Cu<sub>2</sub>In<sub>2</sub>Te<sub>3</sub>S (#5) by r2SCAN+rVV10 and r2SCAN → largest longitudinal component of the piezoelectric stress tensor in any direction 0.13 C/m2, maximum longitudinal piezoelectric strain coefficient 1.6 pC/N, maximum shear piezoelectric charge constant 3.2 pC/N, absolute hydrostatic piezoelectric constant d<sub>h</sub> 1.2 pC/N, maximum g<sub>33</sub> over all directions 12.8 mV m/N, maximum thickness-mode electromechanical coupling coefficient k_t² 0.1 %
ThTe2I2 (C2/m), at 600 K by r2SCAN+rVV10 → 50% thermal conductivity accumulation frequency at 100 nm grain size 22 cm⁻¹, 90% thermal conductivity accumulation frequency at 100 nm grain size 69 cm⁻¹